Formula  Space group  Method  Remark  Relative energy taking the P6̄2m atomic ordering with 50% unlike-species pairs as zero [meV per atom]
Zr₃Ru₃Si₂Ge  #190  HSE03  doubtful: it includes the strain energy of another functional's geometry  -53.60
Hf₆SnBi₂  #190  rMS-RPBEl  doubtful: it includes the strain energy of another functional's geometry  30.25